First-principles data

| Formula | Symmetry | Case | Method | Result |
|---|---|---|---|---|
| Fe₃Pt₅ | C2/c, no. 15 | Al-for-Fe substitution (next to 4 Fe and 8 Pt), 1 out of 12 | PBEsol | DOS near EF (about ±0.4 eV) 0.839 states/eV per atom; spin polarization near the Fermi level -39.60 %; net spin magnetic moment per cell 39.73 Bohr magnetons; highest spin magnetic moment among all atomic sites 3.086 Bohr magnetons |
| Pt₂Cu | P3m1, no. 156 | Ag-for-Cu substitution (next to 3 Cu and 9 Pt), 1 out of 12 | PBEsol | DOS near EF (about ±0.4 eV) 0.833 states/eV per atom |
| AgInP₂Se₆ | P-31c, no. 163 | 2D sheet, 4-layer slab | HISS | calculated minimum direct energy gap 2.161 eV; hole conductivity effective mass (directional harmonic mean) 0.587 m_0 |
| La₂Au₃ZnGa₄ | P-4m2, no. 115 | Ge-for-Ga substitution (site 1 of 3), 1 out of 16 | HSE06 | substitution energy E_sub 0.3 eV |